Calculated properties

crystal	system	method	remark	percent change in the distance between cation planes 7 and 8 with respect to the bulk (counting from the side with the higher vacuum level) [%]
a free-standing (110) film of 8 cation layers cut from monoclinic (P21/c) Hf0.5Zr0.5O2	Hf and Zr in alternate planes, with 1 × (O replaced by 2 F) on each face per 38 Å² cell	r²SCAN+rVV10	not checked against measurements	-6.6